First-principles data

melt-quenched amorphous InGaZnO<sub>4</sub> (quench rate 3 K/ps), Ga atom (with a share of the trapped electrons; neighbours O at 1.86, 1.98 and 2.09 Å; nearest metal Zn at 2.53 Å; 1.61 Å from the defect) at an O vacancy (charge 0; the missing O was bonded to 2 Ga and 1 Zn; nearest metals Zn at 1.4 Å, Ga at 1.6 Å, Ga at 2.6 Å, Ga at 3.2 Å and Zn at 3.5 Å) by HSE06 ΔSCF on r²SCAN geometries (remark: not checked against measurements; a learned potential made the glass) → core-level Ga 2p binding-energy shift (relative to its element's mean in the defect-free film) -0.53 eV